1. WF6 adsorbate on an InP(100)-(2×2) slab ending in P dimers that each hold one H atom, coverage 0.72 × 10¹⁴ cm⁻², molecular state: r²SCAN+rVV10 shortest bond from adsorbate W to surface P 2.66 Å, largest change in W-F bond length on adsorption 0.099 Å